{"compound": "4H-SiC", "system": "complex formed by a B-on-Si substitution and a Ge-on-Si substitution, 4H polytype, charge 0, spin 1/2, on the hexagonal site of Si and the hexagonal site of Si, about C1 symmetry, nucleus: Si with 4 C at 1.86 to 1.89 Å, 1.86 Å from the atom with the most spin, the higher in isotropic coupling's size of 2 such", "method": "PBEsol on HSE06 geometries", "net spin on the atom (in its Voronoi cell) [electrons]": 0.009}
{"compound": "Si(110), with one H on each top Si atom", "system": "surface Si atom (bonded to 3 Si, and to O of the adsorbate; level with the adsorbate-free surface's top heavy atom) beside reacted HCOOH (turned into CH3O2 (with H from the slab, on Si)), coverage 0.80 per nm²", "method": "PBEsol ΔSCF on r²SCAN+rVV10 geometries", "remark": "other products may be lower", "core-level Si 2p3/2 binding energy (from the vacuum level of the adsorbate-free surface, calibrated to one measured line) [eV]": 104.76, "core-level Si 2p3/2 binding-energy shift (relative to the substrate's own line) [eV]": 0.73}
{"compound": "Ru thermal ALD on Ru(10-15) with Ru(acac)2(CO)2 as precursor and O3 as co-reactant", "system": "doses: 10 Pa for 2 s then 100 Pa for 10 s, with 5 s purges, acac: acetylacetonate", "method": "a mean-field microkinetic model on RPBE//rev-vdW-DF2 (worse than guessing on published processes)", "remark": "this model missed its lab check; every site acts as a step edge in the model; the model has no sink for the precursor's carbon, so any that stays limits growth; no sign that the precursor is stable; saturation is unsure, as dense layers rebuild the surface", "highest temperature of the ALD window (scanned from 50 to 400 °C) [°C]": 200}
{"compound": "non-crystalline Ga-Zn oxide of metal composition Ga:Zn = 1:1", "system": "O atom (neighbours Ga at 1.89 Å (which has 3 O), Zn at 1.92 Å (4 O), Zn at 2.05 Å (4 O), Ga at 2.29 Å (5 O); 2.84 Å from the defect) at an O vacancy holding one H (charge 0; as H on metal; the missing O was bonded to 3 Ga; nearest metals Ga at 1.9 Å, Ga at 2.0 Å, Ga at 2.4 Å, Zn at 2.9 Å and Zn at 3.4 Å)", "method": "r2SCAN", "remark": "not checked against measurements; a learned potential made the glass; it may ionize in a larger cell; this form is never the stable one in HSE06", "isotropic ¹⁷O hyperfine coupling [MHz]": -47.8, "principal ¹⁷O hyperfine value (smallest in size) [MHz]": -40.7, "principal ¹⁷O hyperfine value (middle in size) [MHz]": -40.9, "principal ¹⁷O hyperfine value (largest in size) [MHz]": -61.7}
{"compound": "reactant complex of the gas-phase protolysis Rh(cod)Cp + HBr → Rh(cod)Br + CpH", "system": "singlet; cod: 1,5-cyclooctadiene", "method": "PW6B95-D3(BJ)//ωB97X-D3(BJ)", "remark": "not checked against measurements", "enthalpy at 298 K relative to the separated reactants [kJ/mol]": -28.5}
{"compound": "the reaction Rh(Cp)* + O* → Rh* + cyclo[CH(O)CHCHCHCH]* on Rh(211)", "method": "harmonic transition-state theory on RPBE//rev-vdW-DF2", "remark": "an adsorbate's ring lies on the surface, and has nearly left its metal; the saddle is only one stage's, and another may be higher; a much lower path may exist; DFT didn't follow the whole path", "log10 of the forward rate constant in s⁻¹ (200 °C, per site at unit coverages)": -12.5, "log10 of the forward rate constant in s⁻¹ (300 °C, per site at unit coverages)": -8.0, "log10 of the forward rate constant in s⁻¹ (400 °C, per site at unit coverages)": -4.9}
{"compound": "ZrHfO4", "space_group": "Cmmm, No. 65", "system": "Re-on-Zr substitution", "method": "r²SCAN with HSE06 band edges", "remark": "such peaks were too low in GaN", "emission peak if radiative (electron capture at charge +1) [eV]": 1.88}
{"compound": "TaSi2", "space_group": "P6222", "system": "free-standing 0.66 nm thick (0001) film, 3 atomic layers", "method": "RPBE on rescaled r²SCAN geometries", "remark": "not checked against measurements", "excess energy over the bulk crystal (0 K) [eV/atom]": 0.611, "excess energy per nominal surface area (0 K) [J/m²]": 2.18}
{"compound": "wurtzite AlN", "system": "complex formed by a Mg-on-Al substitution and a Mg-on-Al substitution, charge -1, spin 1/2, about Cs symmetry, nucleus: Al with 4 N at 1.85 to 1.90 Å, 2.95 Å from the atom with the most spin", "method": "HSE06", "quadrupole coupling eQVzz/h of ²⁷Al [MHz]": -3.97, "field-gradient asymmetry η": 0.46, "net spin on the atom (in its Voronoi cell) [electrons]": -0.004, "net p spin on the atom (in its PAW sphere) [electrons]": -0.001, "net d spin on the atom (in its PAW sphere) [electrons]": -0.001}
{"compound": "hydroxylated monoclinic HfO2(-111), with 2.3 terminal OH and 2.3 bridging OH per nm², after adding 3.1 HF per nm²", "system": "one impact of a neutral 25 eV Ar atom, incident along the normal, aimed at a point 0.1 Å from the highest Hf atom, on a line that passes 0.69 Å from F 0.3 Å above the top and 0.10 Å from Hf 1.6 Å below the top, slab at 0 K", "method": "r²SCAN molecular dynamics", "remark": "not checked against measurements; one trajectory, not a mean", "exit angle of the H2O ejected from the front (from the normal) [degrees]": 58, "exit angle of the reflected Ar (from the normal) [degrees]": 20, "scattering angle of the reflected Ar (from its incident direction) [degrees]": 160, "exit angle of the HF ejected from the front (from the normal) [degrees]": 13}
{"compound": "the aqueous reaction Br2 + GeH2(GeH3)2 → GeH3Br + GeH2Br(GeH3)", "system": "undissociated molecules at 1 mol/L in pure water, no explicit solvent", "method": "r²SCAN-D4/SMD//B3LYP-D4", "remark": "checked against only a few measurements", "Gibbs energy of reaction at 25 °C [kJ/mol]": -236.3}
{"compound": "wet-chemical oxidation of silicon by an aqueous HCl/H2O2 mixture as modeled at the Si-Si bond of the SiH(SiH3)F-SiH3 cluster", "system": "3 further explicit waters, etchant at 1 mol/L, its parts already together, multistep oxidation", "method": "ωB97M-V/C-PCM//B3LYP-D4", "remark": "this method missed its lab check; in ωB97M-V/SMD it lies below a neighboring minimum, so is no barrier from that side", "Gibbs energy of the first transition state relative to the separated reactants (Si-O forms and H transfer, 25 °C) [kJ/mol]": 68.8}